Calculated properties

| Compound | System | Theory | Remark | Permeation energy barrier ΔE_perm (top of the easiest pathway through the glass, with the free gas as zero) [eV] | Diffusion energy barrier ΔE_diff (top of the easiest pathway through the glass, with the lowest-energy site as zero) [eV] |
|---|---|---|---|---|---|
| compacted SiO2 glass | one He atom, at the migration bottleneck of one glass model, inside a ring with 6 Si and 6 O members, centred 1.85 Å from the nearest atom before gas insertion, tightest contact 2.13 Å from guest He to host O | rev-vdW-DF2 on r2SCAN+rVV10 geometries | not checked against measurements; the glass is a bond-switching model | 0.77 | 0.75 |